Lu2OsAg (Fm-3m) by DFT-r2SCAN -> interband imaginary permittivity ε″ at 3 eV 13, interband imaginary permittivity ε″ at 5 eV 8.4
La8Co2In (C2/m) by DFT-r2SCAN (remark: metallic, and in good metals electrons carry most of the heat) -> Pugh's ratio B/G 2.70, longitudinal sound velocity 2.71 km/s, transverse elastic wave velocity vt 1.35 km/s, vm 1.51 km/s, characteristic Debye temperature Θ 145 K, κ_min 0.31 W/(m·K)
LaYO3 (P21/m) by r2SCAN with spin–orbit coupling -> r2SCAN+SOC band gap 3.23 eV
CdTi(PO4)2 (C2/m) by DFT-HSE06 -> computed Eg^dir 3.93 eV, computed electronic band gap Eg with SOC included 3.90 eV
Sr2PdAs2 (C2/m) by r2SCAN+rVV10 -> 44 component of the elastic stiffness tensor in Voigt notation 32.8 GPa, 55 component of the elastic stiffness tensor in Voigt notation 39.7 GPa, 66 component of the elastic stiffness tensor in Voigt notation 25.3 GPa, 15 component of the elastic stiffness tensor in Voigt notation -14.7 GPa, 25 component of the elastic stiffness tensor in Voigt notation 3.7 GPa, 35 component of the elastic stiffness tensor in Voigt notation -8.6 GPa
Pd5SnP (P4/mmm) by DFT-r2SCAN -> density of states at the Fermi level with spin-orbit coupling 0.43 per eV per atom
RbPb2LaBr8 (P2/m) by r2SCAN shifted to the HSE06 gap with spin–orbit coupling -> threshold energy for direct absorption of 1 per micrometer 3.55 eV, computed absorption onset energy minus bandgap 0.30 eV, threshold energy for direct absorption of 10 per micrometer 3.78 eV, direct optical absorption coefficient α at λ = 589 nm 0.00 per μm, η_max of an ideal 0.5 μm thick solar cell (direct transitions only) 1.1 %
Sc(OH)2Cl (P21/m) by r2SCAN+rVV10 -> effective mass of electrons 2.80 mₑ